DFT results

monoclinic AsGa$_{2}$N in Pm (constrained to the Ga$_{2}$NP lattice) was studied in LDA, where its DOS near E$_{F}$ (about ±0.4 eV) equals 0.083 states/eV per atom.
Within GGA-PBE, FeSn2 in Fmmm (-2% uniaxial strain along [001]) is found to have a DOS near E$_{F}$ (about ±0.4 eV) of 0.522 states/eV per atom, a maximum site-projected spin moment of 1.834 Bohr magnetons, an energy difference ΔE with respect to the unstrained lattice of 4.207 meV/atom and a stress along the uniaxial loading direction (positive for tension) of -3.628 GPa. When unstrained FeSn2 (C16 (CuAl2 type), I4/mcm) is measured, the ordered moment is 1.64 μB (for Fe, 5 K).
Within optB88-vdW, monoclinic MoS$_{4}$Ta in C2/m (remark: doubtful) is found to have a DOS near E$_{F}$ (about ±0.4 eV) of 0.425 states/eV per atom.
rhombohedral Ir$_{3}$La in R$\bar{3}$m (uniaxial strain ε = +1% along [1$\bar{1}$00]) was studied in r²SCAN (remark: doubtful: the cells may differ in a second way, such as a distortion that only some of them made, so their differences needn't come from the stated change), where its DOS near E$_{F}$ (about ±0.4 eV) equals 0.819 states/eV per atom, its energy difference ΔE with respect to the unstrained lattice equals -0.206 meV/atom and its stress along the uniaxial loading direction (positive for tension) equals 1.073 GPa.
Within GGA-PBE, MnFeCr4S8 in F-43m (-3% uniaxial strain along [110]) (remark: not the ground state; doubtful: the average over energy may be far from the value at the Fermi level itself, and can even change the other way) is found to have a DOS near E$_{F}$ (about ±0.4 eV) of 0.433 states/eV per atom and a near-E$_{F}$ spin polarization of -23.41 %.
trigonal Re$_{3}$S$_{4}$Te$_{4}$W in P3m1 was studied in optB88-vdW, where its DOS near E$_{F}$ (about ±0.4 eV) equals 0.591 states/eV per atom.
hexagonal Mo$_{3}$Se$_{8}$Ta in P$\bar{6}$m2 (biaxial ε$_{∥}$ = +1.6%, (0001) plane) was studied in GFN1-xTB (tight binding), where its DOS near E$_{F}$ (about ±0.4 eV) equals 0.291 states/eV per atom, its energy difference ΔE with respect to the unstrained lattice equals 5.090 meV/atom and its avg. in-plane stress (+ = tension) equals 2.441 GPa.
hexagonal Al$_{3}$As$_{3}$Mn$_{6}$Ta in P$\bar{6}$m2 (biaxial ε$_{∥}$ = -3.6%, (0001) plane) was studied in GGA-PBEsol, where its DOS near E$_{F}$ (about ±0.4 eV) equals 0.842 states/eV per atom, its near-E$_{F}$ spin polarization equals 23.19 %, its maximum site-projected spin moment equals 1.676 Bohr magnetons, its energy difference ΔE with respect to the unstrained lattice equals 48.20 meV/atom and its avg. in-plane stress (+ = tension) equals -15.94 GPa.
rhombohedral CaCo$_{4}$O$_{8}$ in R$\bar{3}$m was studied in GGA-PBE (remark: doubtful), where its DOS near E$_{F}$ (about ±0.4 eV) equals 0.556 states/eV per atom and its near-E$_{F}$ spin polarization equals -65.32 %.
trigonal Pt$_{3}$S$_{2}$Se$_{8}$Zr$_{2}$ in P$\bar{3}$m1 (uniaxial strain ε = +3.6% along [11$\bar{2}$0]) was studied in optB88-vdW, where its DOS near E$_{F}$ (about ±0.4 eV) equals 0.196 states/eV per atom.
orthorhombic Mo$_{3}$S$_{8}$V in Imm2 (+1.5% axial strain along [001] at fixed cross-section) was studied in LDA, where its DOS near E$_{F}$ (about ±0.4 eV) equals 0.232 states/eV per atom, its energy difference ΔE with respect to the unstrained lattice equals 2.760 meV/atom and its stress along the uniaxial loading direction (positive for tension) equals 3.484 GPa.
NbW3Se8 in P-6m2 was studied in r²SCAN, where its DOS near E$_{F}$ (about ±0.4 eV) equals 0.206 states/eV per atom.